Calculated properties

GGA-PBEsol gives the band of the C-C stretch of CH bonded to two C and Hf (the lower in wavenumber of 2 such; 2 modes per cell) at the reacting site before the step O-Hf(C5H5)2Cl* + H2O → O-Hf(C5H5)2(OH)* + HCl (earlier: HfCp2Cl2 binds at O-H and loses Cl as HCl) on α-cristobalite SiO2(101) with 4.9 single silanols per nm² (1.6 nm² cell) (remark: such values missed their lab check in r2SCAN+rVV10) a harmonic wavenumber (intensity-weighted mean) of 1139 cm-1.